Calculated properties

Pt_6 cluster on the clean NiAl(110) surface (energetically preferred 3D or upright adsorption geometry) was studied in r²SCAN+rVV10, where its r_min(Pt-Pt) within the cluster equals 2.66 angstrom, its nearest-neighbour distance to surface Al equals 2.35 angstrom, its Bader net charge on the supported cluster (positive = electron-deficient) equals -5.24 e, its ms of the cluster (Hirshfeld, net) equals 0.0 μB and its adhesion energy from a single-point free-cluster reference at the supported geometry (positive if bound) equals 16.89 eV. 3-atom platinum cluster on the (111) surface of silicon, each top Si atom capped by one H (lowest-energy isomer located, incl. any surface reaction) was studied in r²SCAN+rVV10 (remark: it reacts with the surface, and a lower structure may well be missing), where its r_min(Pt-Pt) within the cluster equals 2.90 angstrom, its nearest-neighbour distance to surface Si equals 2.22 angstrom and its adhesion energy from a single-point free-cluster reference at the supported geometry (positive if bound) equals 11.99 eV.